Simulation summary

DFT (r2SCAN) gives Si solute in OsAl in Pm$\bar{3}$m (rich limits set by the pure elements or spontaneous vacancies, ignoring other compounds) (remark: this method missed its lab check; this route is in doubt) an equilibrium activation energy of diffusion by Os vacancies, from its most stable site (Os-rich) of 4.78 eV, an equilibrium activation energy of diffusion by Al vacancies, from its most stable site (Os-rich) of 6.11 eV, an equilibrium activation energy of diffusion by Os vacancies, from its most stable site (Al-rich) of 2.12 eV and an equilibrium activation energy of diffusion by Al vacancies, from its most stable site (Al-rich) of 6.99 eV.